Calculated properties

| formula | space group | method | lowest photon energy with direct absorption coefficient α_dir ≥ 10 μm⁻¹ [eV] | direct optical absorption coefficient α at λ = 589 nm [per μm] | theoretical maximum power conversion efficiency of a 0.5 μm thick solar cell from direct absorption [%] |
|---|---|---|---|---|---|
| UNaF6 | Fm-3m, cubic | r2SCAN+U shifted to the HSE06 gap | 6.98 | 0.00 | 0.0 |
| RuMgCaH6 | F-43m, cubic | r2SCAN shifted to the HSE06 gap | 5.05 | 0.00 | 0.0 |